Calculated properties

ωB97M-V//PBE0-D3(BJ) run on the gas-phase reaction Lu(OiPr)3 → Lu(OiPr)2 + OiPr (remark: not checked against measurements) finished: bond dissociation enthalpy at 298 K = 452.8 kJ/mol, Gibbs energy of reaction at 298 K and 1 bar = 405 kJ/mol, Gibbs energy of reaction at 500 K and 1 bar = 370 kJ/mol, Gibbs energy of reaction at 700 K and 1 bar = 334 kJ/mol
r2SCAN+rVV10 run on tetragonal (P42/nmc) HfO2 with N on 3.12% of the anion sites and compensating vacancies on 1.56% of the O sites, clamped to the polar phase's (001) plane at +2% biaxial strain, in its own lowest orientation, Hf32O61N2 cell (remark: the tetragonal cell is distorted, and is tetragonal only on average) finished: mean Bader charge of Hf = 2.72 e, mean Bader charge of O = -1.37 e, mean Bader charge of N = -1.79 e
r2SCAN run on amorphous In2O3, O atom (bonded to 4 In at 2.15 to 2.35 Å) (the lower in coupling of 2 such), defect-free, quenched sample 1 (remark: such values missed their lab check; a learned potential made the glass) finished: quadrupole coupling C_Q of ¹⁷O = 2.11 MHz, field-gradient asymmetry η = 0.83
PBE0-D3(BJ)//ωB97X-D3(BJ) run on the gas-phase ion-pair formation e⁻ + ZnCl(dmp) → ZnCl⁻ + dmp⁺ (rearranged) + e⁻, dmp: 3-dimethylaminopropyl (remark: not checked against measurements) finished: thermochemical threshold energy at 0 K = 6.42 eV
HSE06 run on monoclinic hafnium(IV) oxide, V_Hf defect, spin state with total moment 1 μB for defect charge -3 and 0 μB for defect charge -4 (remark: one charge is never the lowest (negative U); such energies were too low in their lab check) finished: vertical emission energy if radiative (electron capture at charge -3) = 2.15 eV, vertical photoionization energy (electron release from charge -4) = 5.07 eV
r2SCAN + Boltzmann transport with a constant mean free path run on Y3Ni7B2 (space group P6_3/mmc, hexagonal), r2SCAN-relaxed structure (remark: not checked against measurements) finished: transverse orbital magnetoresistance Δρ/ρ (averaged over three axes, with field times mean free path at 100 T nm) = 3.7 %, transverse orbital magnetoresistance Δρ/ρ (averaged over three axes, with field times mean free path at 1000 T nm) = 61 %, longitudinal orbital magnetoresistance Δρ/ρ (averaged over three axes, with field times mean free path at 100 T nm) = 1.8 %, longitudinal orbital magnetoresistance Δρ/ρ (averaged over three axes, with field times mean free path at 1000 T nm) = 24 %
ωB97M-V//ωB97X-D3(BJ) run on gas-phase dissociation SiH(NMe2)3⁺ → Si(NMe2)3⁺ + H (remark: not checked against measurements) finished: dissociation energy at 0 K = 1.41 eV
r2SCAN-D4//ωB97X-D3(BJ) run on gas-phase dissociative ionization e⁻ + MoOCl(NEt2) → MoOCl⁺ + NEt2 + 2 e⁻ (remark: not checked against measurements; a ground state's spin is unsure) finished: thermochemical threshold energy at 0 K = 11.64 eV
PBE0-D3(BJ)//ωB97X-D3(BJ) run on gas-phase electron-impact dissociative ionization e + TiHF → TiH⁺ + F + 2e (remark: not checked against measurements) finished: thermochemical threshold energy at 0 K = 12.86 eV
optB88-vdW//r2SCAN+rVV10 run on clean (100) surface of TiN, reaction HCOOH → O2CH* + H* (by O-H scission, with the H going to the surface's N), in-plane cell area 1.16 nm² (remark: not checked against measurements) finished: reaction energy (from the separated reactants to the adsorbed products) = -1.70 eV
r2SCAN run on Si (elemental silicon) (space group Fd-3m, cubic), Si vacancy at the 90° Shockley partial dislocation, Burgers vector 1/6⟨112⟩, line along ⟨110⟩, glide plane (111), core structure: glide set, with the double-period reconstruction, one defect per 15.4 Å of line (remark: not checked against measurements) finished: transition level above the bulk valence band (+1/0, in the bulk) = 0.03 eV, transition level above the bulk valence band (0/-1, in the bulk) = 0.56 eV, transition level above the bulk valence band (-1/-2, in the bulk) = 0.70 eV
optB88-vdW//rev-vdW-DF2 run on reaction Ru(cymene)(tmm)* + O* → Ru(cymene)* + CH2C(CH2)CH2O* on Ru(0001) precovered with 7.5 O per nm², 1.59 nm² cell, cymene: p-cymene, tmm: trimethylenemethane (remark: the same calculation in rev-vdW-DF2 missed its lab check on clean surfaces' barriers; only an estimate, as no saddle converged) finished: activation barrier from the separately adsorbed reactants = 0.67 eV